Calculations on TbGa3(BO3)4 (space group R32) (start: r²SCAN, carriers: electrons) with G0W0@r2SCAN (remark: without spin-orbit coupling) yield a m$_{e}$* (G0W0, lightest direction) of 0.38 mₑ, a G0W0 electron effective mass along the heaviest direction of 0.40 mₑ, an assured G0W0 electron DOS effective mass of 0.37 mₑ, an electron complexity factor (G0W0) of 1 and an assured Fermi surface complexity factor for electrons from G0W0 of 1.
With G0W0@r2SCAN, we obtain for ScAl$_{3}$N$_{4}$ (space group Amm2, no. 38) (start: r²SCAN, carriers: electrons) a m$_{e}$* (G0W0, lightest direction) of 0.52 mₑ, a G0W0 electron effective mass along the heaviest direction of 0.93 mₑ, an assured G0W0 electron DOS effective mass of 0.65 mₑ, an electron complexity factor (G0W0) of 1.1 and an assured Fermi surface complexity factor for electrons from G0W0 of 1.1.
Calculations on NaNbO$_{3}$ (space group R3c, no. 161) (start: r²SCAN, carriers: electrons) with G0W0@r2SCAN yield a m$_{e}$* (G0W0, lightest direction) of 1.05 mₑ, a G0W0 electron effective mass along the heaviest direction of 1.72 mₑ, a conduction-band density of states mass from G₀W₀ of 2.45 mₑ, an assured G0W0 electron DOS effective mass of 2.45 mₑ, an electron complexity factor (G0W0) of 2.3 and an assured Fermi surface complexity factor for electrons from G0W0 of 2.3.